First-principles data

- adsorbed Ti monomer on Ni(111) stretched biaxially by 1.5%: RPBE shortest adatom–Ni bond length at the saddle point of the hop with the lowest activation energy 2.17 Å, adatom height at the transition state of the easiest hop, relative to the clean surface's outermost atom 1.62 Å, Bader charge at the transition state of the lowest-barrier hop 1.04 e, size of the adatom's Hirshfeld spin moment at the activated state of the easiest hop 0.50 μB